Crystal, Space group, System, Theory, Remark, Result, lab value
tetragonal SnNi₂Dy₂, "P4/mbm, no. 127", -, r²SCAN, -, ρ_calc 9.58 g/cm³; formation energy ΔEcp relative to the most competing phases 20 meV/atom; DOS at EF 0.55 per eV per atom, -
Mg7Zn3F20, Pmn21, temperature: 300, Boltzmann equation in r²SCAN, -, "r²SCAN-calculated mean κph at 300 K 9.1 W m⁻¹ K⁻¹; average frequency-normalised phonon linewidth at 300 K (Boltzmann transport, r2SCAN) 1.90 %", -
cubic Fe₃Ta₃O, "Fd3̄m, no. 227", -, r²SCAN, -, ρ_calc 13.09 g/cm³; formation energy ΔEcp relative to the most competing phases 100 meV/atom; atomisation energy per atom 6.38 eV/atom; DOS at EF 0.68 per eV per atom, -
cubic Laves phase Mg₂La(331) surface, -, -, r²SCAN, -, surface energy per unit area 0.94 J/m^2, -
orthorhombic CoPaGe, "Pnma, no. 62", -, "strained cells' levels (r²SCAN, without spin-orbit coupling)", -, hole deformation potential 1.6 eV, -
tetragonal MgNa₃P, "P4/nmm, no. 129", spin-orbit: if heavy, r²SCAN, -, "ρph(300 K) along the best-conducting direction (r2SCAN, SOC-corrected where applicable) 8.61 uOhm cm; resistivity anisotropy ρ_max/ρ_min (r2SCAN, with any spin-orbit correction) 26.21; Ziman resistivity ρe-ph at T = 77 K (r²SCAN plus SOC correction, if any) 2.49 uOhm cm; relative increase in electron-phonon resistivity with temperature at 300 K in r²SCAN (spin-orbit correction included, if any) 0.349 % per K; Drude momentum relaxation time of electrons at 300 K in r2SCAN, with any spin-orbit coupling correction included 38.0 fs; plasma energy ħω_p (r2SCAN) 3.19 eV", -
orthorhombic K₂AsP, "P2₁2₁2₁, no. 19", -, r²SCAN+rVV10, -, ΔHf -0.57 eV/atom, -
Ga2Al4O9, C2/m, temperature: 300, "Boltzmann equation in PET-MAD, on a structure that the potential relaxed and DFT didn't", -, "isotropic average of the lattice thermal conductivity κl at 300 K from MLP-based BTE calculations 14.85 W m⁻¹ K⁻¹; isotropic average of κl at 300 K in the absence of isotopic disorder (MLFF-based Boltzmann transport calculation) 14.95 W m⁻¹ K⁻¹; mean relative phonon linewidth at 300 K (BTE, machine-learning potential) 1.14 %; κC/(κP + κC) at 300 K (phonon BTE, ML potential) 5.61 %; 4ph share of the total scattering rate of heat-carrying phonons at 300 K (phonon BTE with an ML potential) 4.5 %; MFP below which phonons contribute 50% of κ_lat at 300 K (ML potential, BTE) 69.4 nm", -
orthorhombic AlFeMn₂, "Imm2, no. 44", -, r²SCAN, -, net magnetization 0.00 Bohr magnetons per atom, -
rhombohedral Sc₄TlKTe₈, "R3m, no. 160", -, PBEsol, -, modulus of rigidity 12 GPa; Young's modulus 32 GPa, -
cubic GaMg₃N, "Pm3̄m, no. 221", spin-orbit: if heavy, r²SCAN, -, "ρph(300 K) along the best-conducting direction (r2SCAN, SOC-corrected where applicable) 13.31 uOhm cm; resistivity anisotropy ρ_max/ρ_min (r2SCAN, with any spin-orbit correction) 1.00; Ziman resistivity ρe-ph at T = 77 K (r²SCAN plus SOC correction, if any) 1.64 uOhm cm; relative increase in electron-phonon resistivity with temperature at 300 K in r²SCAN (spin-orbit correction included, if any) 0.395 % per K; Drude momentum relaxation time of electrons at 300 K in r2SCAN, with any spin-orbit coupling correction included 14.7 fs; ωp (r2SCAN + SOC correction, if any) 5.01 eV", -
Hf4Si3AsTe4, P-42m, -, r²SCAN, -, ρ(300 K) for 8 nm × 8 nm wire from r2SCAN 25.4 uOhm cm, -
cubic ZnBeC, "F4̄3m, no. 216", -, G0W0@r²SCAN (with r²SCAN's spin-orbit coupling added), -, minimum vertical band gap from one-shot GW with spin-orbit coupling 2.99 eV; computed energy difference between the lowest direct and fundamental quasiparticle gaps (G₀W₀ including spin–orbit coupling) 1.19 eV, -
KNa2As, Fm-3m, temperature: 300, "Boltzmann equation in PET-MAD, on a structure that the potential relaxed and DFT didn't", -, "isotropic average of the lattice thermal conductivity κl at 300 K from MLP-based BTE calculations 0.91 W m⁻¹ K⁻¹; lattice contribution to the thermal conductivity at 300 K, maximum over all directions (Boltzmann transport, machine-learnt potential) 0.91 W m⁻¹ K⁻¹; lowest principal lattice thermal conductivity (LTC) at 300 K from a phonon BTE calculation with a machine learning potential (MLP) 0.91 W m⁻¹ K⁻¹; lattice thermal conductivity anisotropy ratio κ_max/κ_min at 300 K (BTE, machine-learned potential) 1.00; isotropic average of κl at 300 K in the absence of isotopic disorder (MLFF-based Boltzmann transport calculation) 0.91 W m⁻¹ K⁻¹; mean relative phonon linewidth at 300 K (BTE, machine-learning potential) 7.24 %", -
monoclinic MnCoLa₂O₆, "P2₁/c, no. 14", -, r²SCAN+U, -, modulus of rigidity 77 GPa; Young's modulus 200 GPa, -
monoclinic Ti₃BiCaNaO₃F₁₂, "Cc, no. 9", -, r²SCANh, -, computed band-gap energy 5.01 eV, -
rhombohedral Ta₃C₂, "R3̄m, no. 166", -, r²SCAN+rVV10, -, net magnetization 0.00 Bohr magnetons per atom, -
Hf3ZrTa4Nb8, Pm-3m, -, PBEsol, -, net magnetization 0.00 Bohr magnetons per atom, -
orthorhombic Pb₂In₄Cd₂Mn, "Cmmm, no. 65", -, r²SCAN, -, largest local moment 3.96 Bohr magnetons; net magnetization 0.00 T; abs((N_↑ − N_↓)/(N_↑ + N_↓)) at EF 0.00 %; E(lowest non-FM order) − E(FM) -4 meV per magnetic atom, -
orthorhombic Sc₂LuNdO₆(010) surface, "Pmn2₁, no. 31", -, r²SCAN, 4f levels left out, E_vac − E_VBM 6.29 eV, -
tetragonal ZnHgS₂, "I4̄2d, no. 122", -, r²SCANh, -, net magnetization 0.00 Bohr magnetons per atom, -
stibioclaudetite (SbAsO₃), -, -, r²SCAN+rVV10, -, ρ_calc 5.12 g/cm³; formation energy ΔEcp relative to the most competing phases -15 meV/atom; atomisation energy per atom 4.27 eV/atom, -
cubic AgMgP, "F4̄3m, no. 216", -, HSEsol, -, net magnetization 0.00 Bohr magnetons per atom, -
orthorhombic Ti₂O₃, "Immm, no. 71", "gap: own, wavelength: 380, thickness: 30", r²SCAN+U with independent particles and r²SCAN+U's gap, -, variation of the optical absorption onset with polarisation 0.10 eV; optical absorption coefficient α at 380 nm 9.42 per μm; theoretical maximum solar cell efficiency for a film 30 nm thick 1.6 %; ε∞ (IPA) 5.36, "Ti2O3 (R-3c): electronic permittivity = 31.2 (in the basal plane, IR reflectance oscillator fit)"